Computed values

compound	space group	functional	g(EF) [per eV per atom]
manganese titanium nitride (MnTi5N6)	C2/m, No. 12	DFT (r2SCAN)	0.39